ωB97X-D3(BJ) gives gaseous BH3(SMe2)⁺ (doublet, cation of: (dimethyl sulfide)trihydridoboron) a shortest center-to-ligand B-H distance of 1.183 Å, a longest center-to-ligand B–H distance of 1.272 Å, a R_B–S of 1.854 Å, a narrowest H–B–H angle of 56 deg, a widest angle at boron between two B–H bonds of 121 deg and a smallest ∠(H–B–S) of 113 deg. ωB97X-D3(BJ) gives gaseous BH2(NH3)⁻ (singlet, in loosely held pieces, anion of: amminedihydridoboron) a smallest B–H separation of 1.212 Å and a R_B–N of 1.377 Å. ωB97X-D3(BJ) predicts that gaseous BH3(AsH3)⁻ (doublet, in loosely held pieces, anion of: (arsine)trihydridoboron) has a smallest B–H separation of 1.231 Å and a R_B–As of 3.398 Å. ωB97X-D3(BJ) predicts that gaseous BH2(PH3)⁻ (singlet, rearranged, anion of: dihydrido(phosphine)boron) has a smallest B–H separation of 1.227 Å and a R_B–P of 1.995 Å. PBE0-D3(BJ) gives gaseous [BH2(vinyl)]2 a shortest B-H bond length (center to ligand) of 1.195 Å, a maximum B-H distance between the central atom and its ligands of 1.321 Å, a B-C bond length (central atom to ligand) of 1.554 Å, an IAO charge on the central B of -0.12 e, a Q_Bader of the central B of 1.87 e and a through-space distance between the two central atoms of 1.773 Å.